DFT results

tetragonal PdTaBO6 (space group P42/m) / r²SCAN / density 7.79 g cm⁻³ / signed distance to the hull of all other phases (positive above) 318 meV/atom / atomization energy per atom 5.71 eV/atom
alpha-cristobalite GaPO4 / r²SCAN / density 3.27 g cm⁻³ / signed distance to the hull of all other phases (positive above) 8 meV/atom / atomization energy per atom 5.24 eV/atom; vs measured: density 3.26 g/cm³ (orthorhombic (pseudotetragonal), metastable modification, X-ray density)
monoclinic Pd3InSi4 (space group P21/m) / r²SCAN / density 6.32 g cm⁻³ / signed distance to the hull of all other phases (positive above) 142 meV/atom / atomization energy per atom 4.45 eV/atom / DOS at the Fermi level 0.33 per eV per atom
hexagonal Nb3VBe4B4 (space group P-6m2) / r²SCAN / density 5.82 g cm⁻³ / signed distance to the hull of all other phases (positive above) 54 meV/atom / atomization energy per atom 5.97 eV/atom / DOS at the Fermi level 0.10 per eV per atom
orthorhombic La2Fe3Sn5 (space group Pmma) / r²SCAN / density 7.27 g cm⁻³ / signed distance to the hull of all other phases (positive above) 48 meV/atom / atomization energy per atom 4.22 eV/atom / DOS at the Fermi level 0.38 per eV per atom
orthorhombic HfSi2N4 (space group Pnma) / r²SCAN / density 6.36 g cm⁻³ / signed distance to the hull of all other phases (positive above) 133 meV/atom / atomization energy per atom 6.33 eV/atom
monoclinic CuPd2F6 (space group P21/c) / r2SCAN+rVV10 / density 5.63 g cm⁻³ / signed distance to the hull of all other phases (positive above) 31 meV/atom / atomization energy per atom 3.58 eV/atom
hexagonal GaSe (space group P-6m2) / r2SCAN+rVV10 / density 5.03 g cm⁻³ / atomization energy per atom 3.54 eV/atom; vs measured: GaSe (phase not stated): density 5.03 g/cm³ (298 K)
monoclinic Y2HfO5 (space group C2/m) / r²SCAN / density 6.46 g cm⁻³ / atomization energy per atom 7.43 eV/atom
Sc3Ge2 (space group I-42d) / r²SCAN / density 4.46 g cm⁻³ / signed distance to the hull of all other phases (positive above) 108 meV/atom / atomization energy per atom 4.78 eV/atom / DOS at the Fermi level 0.60 per eV per atom
monoclinic Bi2ZrSnS6 (space group P21/m) / r2SCAN+rVV10 / density 5.75 g cm⁻³ / signed distance to the hull of all other phases (positive above) 36 meV/atom / atomization energy per atom 4.14 eV/atom
monoclinic MgZrSnO4 (space group Pc) / r2SCAN+rVV10 / density 5.16 g cm⁻³ / signed distance to the hull of all other phases (positive above) 78 meV/atom / atomization energy per atom 6.07 eV/atom